We ran LAK with a full core hole on r²SCAN geometries on an O atom (neighbours Ga at 1.91 Å (which has 4 O), In at 2.18 Å (5 O), In at 2.22 Å (6 O), In at 2.23 Å (6 O)) in amorphous InGaZnO4 of low density (5.24 g/cm³) (defect-free, quenched sample 8, 1 eV broadening, energy scale calibrated to ZnO's measured peak) (remark: not checked against measurements; a learned potential made the glass) and found that its oxygen K-edge photoabsorption cross section at peak 1 of 2 is 1.04 Mb and its σ$_{abs}$ at O K-edge peak 2 of 2 is 0.87 Mb.
We ran r²SCAN with half a core hole on an O atom (of a hydroxyl; neighbours Ga at 2.03 Å (which has 5 O), Ga at 2.05 Å (6 O), Ga at 2.28 Å (6 O); H at 0.978 Å; 0.98 Å from the defect) at interstitial H (charge +1; as a hydroxyl; nearest metals Ga at 2.4 Å, Ga at 2.5 Å, In at 2.7 Å, Ga at 2.9 Å and Ga at 3.0 Å) in amorphous indium gallium zinc oxide with an atomic ratio of In:Ga:Zn = 2:3:1 (broadened by 1 eV, energy scale aligned to the experimental peak of ZnO) (remark: not checked against measurements; a learned potential made the glass) and found that its oxygen K-edge photoabsorption cross section at peak 1 of 2 is 1.17 Mb and its σ$_{abs}$ at O K-edge peak 2 of 2 is 1.58 Mb.